amorphous SiO2 with 4.1 OH/nm², bis(N,N'-diisopropylacetamidinato)cobalt adsorbed, cell footprint 1.45 nm² by r²SCAN+rVV10 (remark: one patch of a glass that a learned potential made; the slab has a lower form) => change in surface dipole moment per simulation cell upon adsorption (positive when its positive end faces outward) 0.55 e Å, zero-point vibrational energy correction to E_ads 0.07 eV, molar entropy of adsorption (harmonic) at 250 °C and 1 bar -253 J/(mol K)
clean (110) surface of tungsten, reaction C3H7O* → C3H6O + H* at a full inhibitor layer of isopropanol (bound by iPrOH → C3H7O* + ½ H2; 4.0 per nm²), cell footprint 1.48 nm² by optB88-vdW//r²SCAN+rVV10 (remark: r2SCAN+rVV10 missed its lab check on layers' densities and losses) => activation barrier 1.05 eV, reaction energy with products adsorbed 0.39 eV, reaction energy with products at infinite separation 1.71 eV, gaseous product desorption energy 1.32 eV
disordered RuO2 layer on Ru(0001), with 3.8 OH per nm² (a model of ruthenium's native oxide), reaction Hf(NEtMe)4 → C12H31HfN4* + H* (by C-H scission; Hf(NEtMe)4 = tetrakis(ethylmethylamido)hafnium), 1.57 nm² cell by RPBE//r²SCAN+rVV10 (remark: r2SCAN+rVV10 missed its lab check on barriers; a structure isn't fully relaxed; its electronic state is in doubt; one patch of a glass that a learned potential made) => TS energy relative to separated reactants 0.94 eV
amorphous HfO2 with 6.7 OH per nm², reaction O-H* + Hf(NO3)4 → O-Hf(NO3)3* + HNO3 at a full inhibitor layer of (dimethylamino)trimethylsilane (bound by SiMe3(NMe2) + H* → SiC3H9* + C2H7N; 2.5 per nm²), less one molecule per cell,, 1.19 nm² cell, gas at 10 Pa by transition-state theory on ωB97M-V//r²SCAN+rVV10 (remark: not checked against measurements; from a constrained structure, not a true saddle; one patch of a glass that a learned potential made; the true top may be higher; with estimated vibrations) => activation energy for reaction out of the adsorbed state from the Arrhenius equation at 250 °C 1.60 eV, decadic logarithm of the rate coefficient in s⁻¹ for reaction out of the adsorbed state at 250 °C -1.5, log10 of the reactive sticking coefficient at 250 °C -0.4
clean (111) surface of copper, tetrakis(dimethylamido)hafnium adsorbed on a full inhibitor layer of 1,3-diisopropylimidazol-2-ylidene (bound by IiPr → IiPr*; 1.3 per nm²), less one molecule per cell,, cell footprint 1.48 nm² by r²SCAN+rVV10 (remark: not checked against measurements) => molecular adsorption energy (negative if bound) -1.65 eV
TiN (100), bare, MoCl5 adsorbed on a full inhibitor layer of iodoethane (bound by EtI → C2H5* + I*; 1.7 per nm²), cell footprint 1.78 nm² by optB88-vdW//r²SCAN+rVV10 (remark: not checked against measurements; its electronic state is in doubt; the inhibitors move aside, over an unknown barrier) => molecular adsorption energy (negative if bound) -4.98 eV
clean (0001) surface of ruthenium, reaction Ru(tmm)(CO)3 → Ru(tmm)(CO)3* (between the inhibitors; Ru(tmm)(CO)3 = tricarbonyl(trimethylenemethane)ruthenium) at a full inhibitor layer of FC6H4NH2 (bound by FC6H4NH2 → C6H5NF* + ½ H2; 2.5 per nm²), less one molecule per cell,, surface cell area 1.57 nm², p = 10 Pa by transition-state theory on r²SCAN+rVV10 (remark: not checked against measurements; from a constrained structure, not a true saddle; the top may be a constrained point on the way into the layer; with estimated vibrations) => log10 of the site-normalised net rate (s⁻¹) at 150 °C, parallel reactions not considered -0.4, log10 of the site-normalised net rate (s⁻¹) at 250 °C, parallel reactions not considered -0.6, log10 of the site-normalised net rate (s⁻¹) at 350 °C, parallel reactions not considered -0.8